Relaxed structures from a DFT study of the reaction InMe3 → InMe2* + Me* (dissociative adsorption) on Mo(110), with half a layer of O in threefold hollows (2×1)

They can include metastable forms and reference structures, such as a clean host or a free molecule. Learned potentials proposed many of the starting structures, and made any amorphous part.

A slab (C3H9InMo64O8), relaxed in r2SCAN+rVV10 with the first 32 atoms held:
85
Lattice="10.8912 0 0 -3.6304 10.2683 0 0 0 25" pbc="T T F"
Mo 0.908 1.284 6
Mo 3.63 1.284 6
Mo 6.353 1.284 6
Mo 9.076 1.284 6
Mo 0 3.851 6
Mo 2.723 3.851 6
Mo 5.446 3.851 6
Mo 8.168 3.851 6
Mo -0.908 6.418 6
Mo 1.815 6.418 6
Mo 4.538 6.418 6
Mo 7.261 6.418 6
Mo -1.815 8.985 6
Mo 0.908 8.985 6
Mo 3.63 8.985 6
Mo 6.353 8.985 6
Mo 0 0 8.223
Mo 2.723 0 8.223
Mo 5.446 0 8.223
Mo 8.168 0 8.223
Mo -0.908 2.567 8.223
Mo 1.815 2.567 8.223
Mo 4.538 2.567 8.223
Mo 7.261 2.567 8.223
Mo -1.815 5.134 8.223
Mo 0.908 5.134 8.223
Mo 3.63 5.134 8.223
Mo 6.353 5.134 8.223
Mo -2.723 7.701 8.223
Mo 0 7.701 8.223
Mo 2.723 7.701 8.223
Mo 5.446 7.701 8.223
Mo 3.611 1.299 10.434
Mo 9.058 1.297 10.43
Mo 2.703 3.864 10.43
Mo 8.151 3.865 10.432
Mo 1.796 6.432 10.431
Mo 7.243 6.434 10.427
Mo 0.886 8.998 10.429
Mo 6.334 8.999 10.43
Mo 0.899 1.293 10.486
Mo 6.348 1.294 10.484
Mo -0.007 3.858 10.487
Mo 5.439 3.858 10.489
Mo -0.914 6.427 10.485
Mo 4.531 6.428 10.481
Mo -1.821 8.995 10.486
Mo 3.624 8.993 10.483
Mo 5.33 0.068 12.625
Mo 10.778 0.08 12.632
Mo 9.87 2.644 12.642
Mo 4.413 2.65 12.638
Mo 3.522 5.207 12.628
Mo 8.967 5.221 12.631
Mo 2.609 7.785 12.631
Mo 8.056 7.778 12.632
Mo 1.836 2.535 12.699
Mo 7.28 2.541 12.69
Mo 0.927 5.104 12.697
Mo 6.376 5.118 12.686
Mo 0.017 7.671 12.699
Mo 5.462 7.672 12.697
Mo -0.892 10.235 12.702
Mo 4.554 10.239 12.692
O 1.3 0.913 13.81
O 6.737 0.908 13.793
O 0.404 3.485 13.808
O 5.865 3.491 13.841
O -0.51 6.048 13.812
O 4.93 6.048 13.8
O -1.426 8.613 13.81
O 4.027 8.617 13.807
H 8.9 3.461 15.495
H 8.429 1.736 15.572
H 4.82 1.046 15.71
H 3.673 2.408 15.817
C 8.312 2.715 16.043
In 6.216 3.353 16.211
H 6.682 6.066 16.167
C 4.554 1.944 16.274
H 4.981 5.808 16.591
C 5.997 5.45 16.754
H 8.75 2.655 17.043
H 4.276 1.641 17.285
H 6.252 5.579 17.808

A slab (C3H9InMo64O8), relaxed in r2SCAN+rVV10 with the first 32 atoms held:
85
Lattice="10.8912 0 0 -3.6304 10.2683 0 0 0 25" pbc="T T F"
Mo 0.908 1.284 6
Mo 3.63 1.284 6
Mo 6.353 1.284 6
Mo 9.076 1.284 6
Mo 0 3.851 6
Mo 2.723 3.851 6
Mo 5.446 3.851 6
Mo 8.168 3.851 6
Mo -0.908 6.418 6
Mo 1.815 6.418 6
Mo 4.538 6.418 6
Mo 7.261 6.418 6
Mo -1.815 8.985 6
Mo 0.908 8.985 6
Mo 3.63 8.985 6
Mo 6.353 8.985 6
Mo 0 0 8.223
Mo 2.723 0 8.223
Mo 5.446 0 8.223
Mo 8.168 0 8.223
Mo -0.908 2.567 8.223
Mo 1.815 2.567 8.223
Mo 4.538 2.567 8.223
Mo 7.261 2.567 8.223
Mo -1.815 5.134 8.223
Mo 0.908 5.134 8.223
Mo 3.63 5.134 8.223
Mo 6.353 5.134 8.223
Mo -2.723 7.701 8.223
Mo 0 7.701 8.223
Mo 2.723 7.701 8.223
Mo 5.446 7.701 8.223
Mo 3.613 1.297 10.43
Mo 9.058 1.304 10.425
Mo 2.703 3.861 10.426
Mo 8.146 3.868 10.431
Mo 1.799 6.437 10.436
Mo 7.241 6.432 10.429
Mo 0.895 8.995 10.437
Mo 6.338 9.001 10.425
Mo 0.904 1.291 10.483
Mo 6.346 1.294 10.484
Mo -0.004 3.86 10.481
Mo 5.437 3.861 10.488
Mo -0.914 6.426 10.483
Mo 4.528 6.43 10.49
Mo -1.818 8.991 10.484
Mo 3.624 8.993 10.487
Mo 5.342 0.081 12.625
Mo 10.787 0.08 12.623
Mo 4.428 2.646 12.637
Mo 9.87 2.648 12.628
Mo 3.506 5.193 12.615
Mo 8.952 5.214 12.63
Mo 8.051 7.783 12.635
Mo 1.833 2.532 12.695
Mo 7.278 2.543 12.698
Mo 0.917 5.096 12.685
Mo 6.365 5.108 12.706
Mo 0.007 7.67 12.693
Mo 5.469 7.677 12.684
Mo 2.601 7.766 12.681
Mo -0.884 10.238 12.7
Mo 4.562 10.245 12.684
O 1.303 0.912 13.808
O 6.756 0.914 13.807
O 0.396 3.477 13.805
O 5.847 3.483 13.818
O -0.516 6.036 13.803
O -1.419 8.614 13.81
O 4.091 8.646 13.81
O 4.915 6.055 13.851
H 1.772 7.279 14.707
H 2.594 3.8 15.539
C 2.206 7.455 15.718
H 2.441 8.514 15.82
H 4.303 3.418 15.884
In 3.974 6.16 16.056
C 3.455 4.041 16.168
H 5.898 8.057 16.341
H 1.383 7.185 16.386
H 6.641 6.46 16.582
C 5.776 7.082 16.817
H 3.179 3.803 17.198
H 5.738 7.227 17.897

A slab (C3H9InMo64O8), relaxed in r2SCAN+rVV10 with the first 32 atoms held:
85
Lattice="10.8912 0 0 -3.6304 10.2683 0 0 0 25" pbc="T T F"
Mo 0.908 1.284 6
Mo 3.63 1.284 6
Mo 6.353 1.284 6
Mo 9.076 1.284 6
Mo 0 3.851 6
Mo 2.723 3.851 6
Mo 5.446 3.851 6
Mo 8.168 3.851 6
Mo -0.908 6.418 6
Mo 1.815 6.418 6
Mo 4.538 6.418 6
Mo 7.261 6.418 6
Mo -1.815 8.985 6
Mo 0.908 8.985 6
Mo 3.63 8.985 6
Mo 6.353 8.985 6
Mo 0 0 8.223
Mo 2.723 0 8.223
Mo 5.446 0 8.223
Mo 8.168 0 8.223
Mo -0.908 2.567 8.223
Mo 1.815 2.567 8.223
Mo 4.538 2.567 8.223
Mo 7.261 2.567 8.223
Mo -1.815 5.134 8.223
Mo 0.908 5.134 8.223
Mo 3.63 5.134 8.223
Mo 6.353 5.134 8.223
Mo -2.723 7.701 8.223
Mo 0 7.701 8.223
Mo 2.723 7.701 8.223
Mo 5.446 7.701 8.223
Mo 3.612 1.297 10.43
Mo 9.058 1.303 10.424
Mo 2.703 3.86 10.426
Mo 8.146 3.868 10.431
Mo 1.798 6.437 10.436
Mo 7.24 6.431 10.428
Mo 0.894 8.995 10.436
Mo 6.337 9.001 10.425
Mo 0.902 1.292 10.482
Mo 6.346 1.294 10.482
Mo -0.005 3.86 10.481
Mo 5.437 3.861 10.488
Mo -0.915 6.427 10.483
Mo 4.528 6.431 10.488
Mo -1.819 8.992 10.483
Mo 3.623 8.993 10.486
Mo 5.339 0.081 12.624
Mo 10.786 0.082 12.622
Mo 4.427 2.646 12.638
Mo 9.869 2.648 12.628
Mo 3.505 5.194 12.609
Mo 8.953 5.216 12.631
Mo 8.048 7.782 12.634
Mo 1.832 2.531 12.694
Mo 7.276 2.544 12.696
Mo 0.917 5.095 12.686
Mo 6.364 5.109 12.704
Mo 0.005 7.67 12.695
Mo 5.466 7.677 12.682
Mo 2.599 7.765 12.685
Mo -0.887 10.236 12.699
Mo 4.56 10.248 12.681
O 1.302 0.911 13.808
O 6.754 0.915 13.804
O 0.395 3.476 13.806
O 5.843 3.484 13.817
O -0.514 6.037 13.806
O 4.912 6.052 13.848
O -1.423 8.613 13.81
O 4.092 8.65 13.807
H 1.823 7.205 14.703
H 2.686 3.809 15.631
C 2.236 7.438 15.712
H 2.452 8.504 15.775
H 4.399 3.452 15.975
In 4.033 6.187 16.08
H 5.897 8.16 16.242
C 3.545 4.069 16.255
H 1.41 7.181 16.38
H 6.711 6.593 16.454
C 5.839 7.186 16.733
H 3.277 3.844 17.29
H 5.86 7.342 17.812

A slab (C3H9InMo64O8), relaxed in r2SCAN+rVV10 with the first 32 atoms held:
85
Lattice="10.8912 0 0 -3.6304 10.2683 0 0 0 25" pbc="T T F"
Mo 0.908 1.284 6
Mo 3.63 1.284 6
Mo 6.353 1.284 6
Mo 9.076 1.284 6
Mo 0 3.851 6
Mo 2.723 3.851 6
Mo 5.446 3.851 6
Mo 8.168 3.851 6
Mo -0.908 6.418 6
Mo 1.815 6.418 6
Mo 4.538 6.418 6
Mo 7.261 6.418 6
Mo -1.815 8.985 6
Mo 0.908 8.985 6
Mo 3.63 8.985 6
Mo 6.353 8.985 6
Mo 0 0 8.223
Mo 2.723 0 8.223
Mo 5.446 0 8.223
Mo 8.168 0 8.223
Mo -0.908 2.567 8.223
Mo 1.815 2.567 8.223
Mo 4.538 2.567 8.223
Mo 7.261 2.567 8.223
Mo -1.815 5.134 8.223
Mo 0.908 5.134 8.223
Mo 3.63 5.134 8.223
Mo 6.353 5.134 8.223
Mo -2.723 7.701 8.223
Mo 0 7.701 8.223
Mo 2.723 7.701 8.223
Mo 5.446 7.701 8.223
Mo 3.614 1.303 10.45
Mo 9.059 1.298 10.416
Mo 8.147 3.868 10.423
Mo 1.805 6.431 10.433
Mo 7.244 6.438 10.423
Mo 0.89 9.003 10.428
Mo 6.333 9.005 10.413
Mo 0.896 1.28 10.466
Mo 6.342 1.295 10.489
Mo 0 3.855 10.474
Mo 2.712 3.857 10.454
Mo 5.434 3.865 10.507
Mo -0.917 6.427 10.475
Mo 4.534 6.423 10.491
Mo -1.82 8.994 10.479
Mo 3.625 8.99 10.485
Mo 5.343 0.088 12.641
Mo 10.785 0.111 12.614
Mo 9.873 2.647 12.613
Mo 8.947 5.227 12.618
Mo 5.461 7.681 12.642
Mo 2.599 7.773 12.612
Mo 8.057 7.797 12.626
Mo 7.28 2.533 12.684
Mo 1.822 2.561 12.717
Mo 4.436 2.614 12.712
Mo 0.89 5.116 12.676
Mo 6.374 5.115 12.696
Mo 3.481 5.183 12.688
Mo 0.021 7.679 12.691
Mo -0.902 10.244 12.696
Mo 4.552 10.228 12.69
O 1.301 0.881 13.834
O 6.777 0.903 13.828
O 0.351 3.5 13.809
O 5.959 3.501 13.839
O -0.517 6.055 13.809
O -1.416 8.61 13.813
O 4.999 6.082 13.919
O 4.073 8.562 13.916
C 3.284 3.32 14.54
H 2.314 2.972 14.925
H 3.343 4.38 14.856
H 4.046 2.794 15.128
H 1.992 6.515 15.576
In 4.564 7.346 15.746
H 7.259 7.343 15.877
H 6.679 9.018 15.871
C 6.515 8.025 16.293
C 2.642 6.707 16.431
H 2.726 5.799 17.029
H 2.197 7.492 17.043
H 6.634 8.068 17.375

A slab (C3H9InMo64O8), relaxed in r2SCAN+rVV10 with the first 32 atoms held:
85
Lattice="10.8912 0 0 -3.6304 10.2683 0 0 0 25" pbc="T T F"
Mo 0.908 1.284 6
Mo 3.63 1.284 6
Mo 6.353 1.284 6
Mo 9.076 1.284 6
Mo 0 3.851 6
Mo 2.723 3.851 6
Mo 5.446 3.851 6
Mo 8.168 3.851 6
Mo -0.908 6.418 6
Mo 1.815 6.418 6
Mo 4.538 6.418 6
Mo 7.261 6.418 6
Mo -1.815 8.985 6
Mo 0.908 8.985 6
Mo 3.63 8.985 6
Mo 6.353 8.985 6
Mo 0 0 8.223
Mo 2.723 0 8.223
Mo 5.446 0 8.223
Mo 8.168 0 8.223
Mo -0.908 2.567 8.223
Mo 1.815 2.567 8.223
Mo 4.538 2.567 8.223
Mo 7.261 2.567 8.223
Mo -1.815 5.134 8.223
Mo 0.908 5.134 8.223
Mo 3.63 5.134 8.223
Mo 6.353 5.134 8.223
Mo -2.723 7.701 8.223
Mo 0 7.701 8.223
Mo 2.723 7.701 8.223
Mo 5.446 7.701 8.223
Mo 3.613 1.304 10.428
Mo 9.061 1.297 10.432
Mo 2.703 3.868 10.42
Mo 8.155 3.866 10.433
Mo 1.797 6.433 10.41
Mo 7.242 6.442 10.442
Mo 0.891 9.001 10.423
Mo 0.903 1.292 10.486
Mo 6.345 1.297 10.484
Mo -0.003 3.853 10.483
Mo 5.445 3.859 10.483
Mo -0.916 6.429 10.484
Mo 4.525 6.415 10.465
Mo -1.823 8.995 10.499
Mo 3.632 8.989 10.479
Mo 6.341 8.994 10.453
Mo 5.328 0.091 12.625
Mo 9.873 2.622 12.636
Mo 4.418 2.66 12.619
Mo 8.965 5.238 12.636
Mo 3.518 5.257 12.59
Mo 2.622 7.791 12.614
Mo 10.749 0.058 12.67
Mo 1.84 2.531 12.688
Mo 7.284 2.555 12.711
Mo 0.93 5.097 12.682
Mo 6.359 5.12 12.661
Mo 0.026 7.67 12.675
Mo 5.455 7.688 12.745
Mo 8.066 7.732 12.71
Mo -0.888 10.234 12.683
Mo 4.515 10.254 12.683
O 1.346 0.927 13.817
O 6.742 0.931 13.819
O 0.397 3.467 13.806
O -0.484 6.036 13.817
O -1.313 8.623 13.829
O 3.994 8.636 13.828
O 5.851 3.478 13.908
O 4.966 5.965 13.95
C 6.921 8.444 14.549
H 7.046 9.498 14.861
H 5.946 8.144 14.957
H 7.673 7.882 15.12
In 5.275 4.641 15.749
H 7.873 5.376 15.703
H 3.176 2.939 15.845
H 2.569 4.601 15.779
C 3.312 3.948 16.238
C 7.172 5.247 16.528
H 7.077 6.188 17.07
H 7.557 4.485 17.205
H 3.162 3.934 17.318

A slab (C3H9InMo64O8), relaxed in r2SCAN+rVV10 with the first 32 atoms held:
85
Lattice="10.8912 0 0 -3.6304 10.2683 0 0 0 25" pbc="T T F"
Mo 0.908 1.284 6
Mo 3.63 1.284 6
Mo 6.353 1.284 6
Mo 9.076 1.284 6
Mo 0 3.851 6
Mo 2.723 3.851 6
Mo 5.446 3.851 6
Mo 8.168 3.851 6
Mo -0.908 6.418 6
Mo 1.815 6.418 6
Mo 4.538 6.418 6
Mo 7.261 6.418 6
Mo -1.815 8.985 6
Mo 0.908 8.985 6
Mo 3.63 8.985 6
Mo 6.353 8.985 6
Mo 0 0 8.223
Mo 2.723 0 8.223
Mo 5.446 0 8.223
Mo 8.168 0 8.223
Mo -0.908 2.567 8.223
Mo 1.815 2.567 8.223
Mo 4.538 2.567 8.223
Mo 7.261 2.567 8.223
Mo -1.815 5.134 8.223
Mo 0.908 5.134 8.223
Mo 3.63 5.134 8.223
Mo 6.353 5.134 8.223
Mo -2.723 7.701 8.223
Mo 0 7.701 8.223
Mo 2.723 7.701 8.223
Mo 5.446 7.701 8.223
Mo 9.056 1.299 10.418
Mo 2.713 3.863 10.43
Mo 8.151 3.874 10.426
Mo 1.8 6.435 10.435
Mo 7.239 6.433 10.42
Mo 0.888 9.006 10.445
Mo 6.337 8.999 10.416
Mo 0.906 1.289 10.475
Mo 3.619 1.291 10.451
Mo 6.343 1.294 10.502
Mo -0.018 3.855 10.464
Mo 5.438 3.864 10.49
Mo -0.915 6.429 10.48
Mo 4.537 6.421 10.488
Mo -1.829 8.98 10.466
Mo 3.624 9 10.482
Mo 10.785 0.081 12.616
Mo 9.868 2.672 12.611
Mo 8.971 5.23 12.632
Mo 2.598 7.805 12.635
Mo 8.062 7.81 12.615
Mo 2.727 0.002 12.716
Mo 5.343 0.04 12.713
Mo 7.278 2.54 12.681
Mo 1.79 2.557 12.675
Mo 4.395 2.63 12.675
Mo 0.911 5.113 12.681
Mo 6.363 5.108 12.693
Mo 3.522 5.173 12.653
Mo -0.01 7.686 12.691
Mo 5.459 7.664 12.684
Mo 4.558 10.234 12.676
O 1.256 0.937 13.809
O 6.854 0.926 13.827
O 0.385 3.477 13.822
O 5.89 3.495 13.824
O -0.504 6.048 13.83
O 4.954 6.041 13.846
O -1.423 8.592 13.837
O 4.069 8.612 13.826
C 4.187 0.762 14.53
H 3.213 0.434 14.921
H 4.28 1.817 14.853
H 4.935 0.218 15.121
In 2.402 6.023 15.243
H 2.392 3.4 16.011
H 4.069 4.015 16.012
H 0.783 8.118 15.954
H 2.493 8.624 16.051
C 3.038 4.231 16.298
C 1.784 7.828 16.277
H 1.778 7.629 17.349
H 2.979 4.392 17.374

A slab (C3H9InMo64O8), relaxed in r2SCAN+rVV10 with the first 32 atoms held:
85
Lattice="10.8912 0 0 -3.6304 10.2683 0 0 0 25" pbc="T T F"
Mo 0.908 1.284 6
Mo 3.63 1.284 6
Mo 6.353 1.284 6
Mo 9.076 1.284 6
Mo 0 3.851 6
Mo 2.723 3.851 6
Mo 5.446 3.851 6
Mo 8.168 3.851 6
Mo -0.908 6.418 6
Mo 1.815 6.418 6
Mo 4.538 6.418 6
Mo 7.261 6.418 6
Mo -1.815 8.985 6
Mo 0.908 8.985 6
Mo 3.63 8.985 6
Mo 6.353 8.985 6
Mo 0 0 8.223
Mo 2.723 0 8.223
Mo 5.446 0 8.223
Mo 8.168 0 8.223
Mo -0.908 2.567 8.223
Mo 1.815 2.567 8.223
Mo 4.538 2.567 8.223
Mo 7.261 2.567 8.223
Mo -1.815 5.134 8.223
Mo 0.908 5.134 8.223
Mo 3.63 5.134 8.223
Mo 6.353 5.134 8.223
Mo -2.723 7.701 8.223
Mo 0 7.701 8.223
Mo 2.723 7.701 8.223
Mo 5.446 7.701 8.223
Mo 3.612 1.304 10.428
Mo 9.061 1.297 10.432
Mo 2.703 3.869 10.419
Mo 8.154 3.866 10.432
Mo 1.796 6.434 10.41
Mo 7.241 6.442 10.442
Mo 0.891 9.001 10.423
Mo 0.902 1.292 10.483
Mo 6.345 1.297 10.484
Mo -0.004 3.853 10.481
Mo 5.444 3.86 10.482
Mo -0.916 6.43 10.482
Mo 4.524 6.416 10.464
Mo -1.824 8.996 10.498
Mo 3.631 8.989 10.479
Mo 6.341 8.995 10.453
Mo 5.327 0.093 12.625
Mo 9.872 2.623 12.636
Mo 4.416 2.661 12.618
Mo 8.964 5.241 12.635
Mo 3.517 5.259 12.589
Mo 2.622 7.792 12.614
Mo 10.745 0.058 12.672
Mo 1.838 2.529 12.686
Mo 7.282 2.557 12.71
Mo 0.929 5.096 12.681
Mo 6.358 5.121 12.66
Mo 0.025 7.669 12.674
Mo 5.454 7.689 12.744
Mo 8.066 7.735 12.708
Mo -0.889 10.234 12.683
Mo 4.513 10.256 12.682
O 1.347 0.928 13.817
O 6.742 0.933 13.818
O 0.396 3.467 13.805
O -0.483 6.037 13.816
O -1.313 8.622 13.828
O 3.993 8.637 13.827
O 5.849 3.479 13.906
O 4.966 5.967 13.948
C 6.92 8.455 14.544
H 7.039 9.512 14.856
H 5.947 8.151 14.954
H 7.676 7.9 15.115
In 5.274 4.644 15.747
H 7.878 5.364 15.706
H 2.568 4.582 15.764
H 3.19 2.927 15.857
C 3.315 3.943 16.237
C 7.167 5.263 16.527
H 7.069 6.221 17.037
H 7.542 4.522 17.233
H 3.159 3.943 17.315

A slab (C3H9InMo64O8), relaxed in r2SCAN+rVV10 with the first 32 atoms held:
85
Lattice="10.8912 0 0 -3.6304 10.2683 0 0 0 25" pbc="T T F"
Mo 0.908 1.284 6
Mo 3.63 1.284 6
Mo 6.353 1.284 6
Mo 9.076 1.284 6
Mo 0 3.851 6
Mo 2.723 3.851 6
Mo 5.446 3.851 6
Mo 8.168 3.851 6
Mo -0.908 6.418 6
Mo 1.815 6.418 6
Mo 4.538 6.418 6
Mo 7.261 6.418 6
Mo -1.815 8.985 6
Mo 0.908 8.985 6
Mo 3.63 8.985 6
Mo 6.353 8.985 6
Mo 0 0 8.223
Mo 2.723 0 8.223
Mo 5.446 0 8.223
Mo 8.168 0 8.223
Mo -0.908 2.567 8.223
Mo 1.815 2.567 8.223
Mo 4.538 2.567 8.223
Mo 7.261 2.567 8.223
Mo -1.815 5.134 8.223
Mo 0.908 5.134 8.223
Mo 3.63 5.134 8.223
Mo 6.353 5.134 8.223
Mo -2.723 7.701 8.223
Mo 0 7.701 8.223
Mo 2.723 7.701 8.223
Mo 5.446 7.701 8.223
Mo 3.611 1.299 10.434
Mo 9.058 1.297 10.43
Mo 2.703 3.864 10.43
Mo 8.151 3.865 10.432
Mo 1.796 6.433 10.431
Mo 7.243 6.434 10.427
Mo 0.886 8.998 10.429
Mo 6.334 8.999 10.43
Mo 0.899 1.293 10.486
Mo 6.348 1.294 10.484
Mo -0.007 3.858 10.487
Mo 5.439 3.858 10.489
Mo -0.914 6.427 10.485
Mo 4.531 6.428 10.482
Mo -1.821 8.995 10.486
Mo 3.624 8.993 10.483
Mo 5.33 0.068 12.625
Mo 10.778 0.08 12.632
Mo 9.87 2.644 12.642
Mo 4.413 2.65 12.638
Mo 3.522 5.207 12.628
Mo 8.967 5.221 12.631
Mo 2.609 7.785 12.631
Mo 8.056 7.778 12.632
Mo 1.836 2.535 12.699
Mo 7.28 2.541 12.69
Mo 0.927 5.104 12.697
Mo 6.376 5.117 12.686
Mo 0.017 7.671 12.699
Mo 5.462 7.672 12.697
Mo -0.892 10.235 12.702
Mo 4.554 10.239 12.692
O 1.299 0.913 13.81
O 6.737 0.907 13.793
O 0.404 3.485 13.808
O 5.865 3.49 13.841
O -0.51 6.048 13.812
O 4.929 6.047 13.8
O -1.426 8.613 13.81
O 4.026 8.617 13.807
H 8.913 3.44 15.479
H 8.435 1.719 15.576
H 4.837 1.03 15.748
H 3.694 2.398 15.804
C 8.324 2.703 16.036
In 6.231 3.349 16.21
H 6.715 6.059 16.155
C 4.567 1.943 16.286
H 5.011 5.815 16.578
C 6.024 5.45 16.744
H 8.764 2.652 17.036
H 4.275 1.67 17.3
H 6.279 5.582 17.797

A slab (C3H9InMo64O8), relaxed in r2SCAN+rVV10 with the first 32 atoms held:
85
Lattice="10.8912 0 0 -3.6304 10.2683 0 0 0 25" pbc="T T F"
Mo 0.908 1.284 6
Mo 3.63 1.284 6
Mo 6.353 1.284 6
Mo 9.076 1.284 6
Mo 0 3.851 6
Mo 2.723 3.851 6
Mo 5.446 3.851 6
Mo 8.168 3.851 6
Mo -0.908 6.418 6
Mo 1.815 6.418 6
Mo 4.538 6.418 6
Mo 7.261 6.418 6
Mo -1.815 8.985 6
Mo 0.908 8.985 6
Mo 3.63 8.985 6
Mo 6.353 8.985 6
Mo 0 0 8.223
Mo 2.723 0 8.223
Mo 5.446 0 8.223
Mo 8.168 0 8.223
Mo -0.908 2.567 8.223
Mo 1.815 2.567 8.223
Mo 4.538 2.567 8.223
Mo 7.261 2.567 8.223
Mo -1.815 5.134 8.223
Mo 0.908 5.134 8.223
Mo 3.63 5.134 8.223
Mo 6.353 5.134 8.223
Mo -2.723 7.701 8.223
Mo 0 7.701 8.223
Mo 2.723 7.701 8.223
Mo 5.446 7.701 8.223
Mo 3.613 1.298 10.431
Mo 9.058 1.304 10.424
Mo 2.703 3.86 10.426
Mo 8.146 3.867 10.431
Mo 1.799 6.437 10.436
Mo 7.241 6.431 10.429
Mo 0.894 8.995 10.437
Mo 6.338 9.001 10.424
Mo 0.904 1.29 10.484
Mo 6.347 1.293 10.483
Mo -0.004 3.859 10.482
Mo 5.438 3.86 10.489
Mo -0.913 6.426 10.484
Mo 4.529 6.43 10.489
Mo -1.817 8.991 10.484
Mo 3.625 8.993 10.486
Mo 5.341 0.08 12.624
Mo 10.786 0.078 12.623
Mo 4.428 2.643 12.639
Mo 9.87 2.647 12.628
Mo 3.505 5.192 12.612
Mo 8.953 5.212 12.631
Mo 8.05 7.781 12.635
Mo 1.832 2.53 12.695
Mo 7.278 2.543 12.699
Mo 0.919 5.095 12.688
Mo 6.365 5.107 12.705
Mo 0.007 7.668 12.696
Mo 5.468 7.676 12.682
Mo 2.599 7.763 12.682
Mo -0.886 10.236 12.701
Mo 4.562 10.245 12.682
O 1.301 0.911 13.808
O 6.756 0.913 13.805
O 0.396 3.476 13.806
O 5.843 3.483 13.818
O -0.516 6.035 13.805
O 4.913 6.052 13.848
O -1.42 8.613 13.811
O 4.09 8.647 13.806
H 1.837 7.199 14.719
H 2.858 3.791 15.523
C 2.248 7.436 15.727
H 2.453 8.504 15.788
H 4.503 3.483 16.126
In 4.064 6.212 16.086
H 5.913 8.204 16.229
C 3.607 4.087 16.264
H 6.741 6.644 16.439
H 1.427 7.172 16.399
C 5.865 7.23 16.722
H 3.186 3.88 17.25
H 5.891 7.388 17.8

A slab (C3H9InMo64O8), relaxed in r2SCAN+rVV10 with the first 32 atoms held:
85
Lattice="10.8912 0 0 -3.6304 10.2683 0 0 0 25" pbc="T T F"
Mo 0.908 1.284 6
Mo 3.63 1.284 6
Mo 6.353 1.284 6
Mo 9.076 1.284 6
Mo 0 3.851 6
Mo 2.723 3.851 6
Mo 5.446 3.851 6
Mo 8.168 3.851 6
Mo -0.908 6.418 6
Mo 1.815 6.418 6
Mo 4.538 6.418 6
Mo 7.261 6.418 6
Mo -1.815 8.985 6
Mo 0.908 8.985 6
Mo 3.63 8.985 6
Mo 6.353 8.985 6
Mo 0 0 8.223
Mo 2.723 0 8.223
Mo 5.446 0 8.223
Mo 8.168 0 8.223
Mo -0.908 2.567 8.223
Mo 1.815 2.567 8.223
Mo 4.538 2.567 8.223
Mo 7.261 2.567 8.223
Mo -1.815 5.134 8.223
Mo 0.908 5.134 8.223
Mo 3.63 5.134 8.223
Mo 6.353 5.134 8.223
Mo -2.723 7.701 8.223
Mo 0 7.701 8.223
Mo 2.723 7.701 8.223
Mo 5.446 7.701 8.223
Mo 3.618 1.298 10.434
Mo 9.056 1.305 10.427
Mo 2.707 3.868 10.44
Mo 8.149 3.866 10.419
Mo 1.797 6.438 10.447
Mo 7.244 6.426 10.411
Mo 0.896 8.996 10.448
Mo 6.334 9.006 10.412
Mo 0.9 1.296 10.477
Mo 6.35 1.295 10.484
Mo -0.005 3.86 10.482
Mo 5.443 3.856 10.489
Mo -0.919 6.413 10.465
Mo 4.523 6.426 10.488
Mo -1.816 8.991 10.469
Mo 3.613 8.999 10.509
Mo 10.763 0.085 12.622
Mo 4.432 2.624 12.638
Mo 9.873 2.654 12.631
Mo 3.513 5.246 12.642
Mo 8.967 5.242 12.612
Mo 5.469 7.674 12.626
Mo 8.05 7.793 12.605
Mo 5.304 0.059 12.677
Mo 7.279 2.523 12.692
Mo 1.836 2.551 12.703
Mo 0.923 5.116 12.705
Mo 6.379 5.099 12.693
Mo -0.008 7.698 12.702
Mo 2.612 7.761 12.71
Mo 4.551 10.222 12.697
Mo -0.942 10.261 12.667
O 1.28 0.927 13.81
O 6.818 0.924 13.837
O 0.39 3.485 13.813
O 5.845 3.47 13.811
O -0.512 6.022 13.832
O -1.468 8.637 13.805
O 5.006 6.042 13.914
O 4.188 8.559 13.954
C 1.426 8.576 14.498
H 1.413 9.658 14.77
H 0.467 8.205 14.886
H 2.18 8.139 15.155
H 2.444 5.945 15.845
In 4.804 7.277 15.762
H 7.504 7.473 15.82
H 6.801 9.1 15.783
C 6.718 8.109 16.23
C 3.094 6.327 16.634
H 3.453 5.487 17.23
H 2.529 6.999 17.278
H 6.848 8.186 17.31
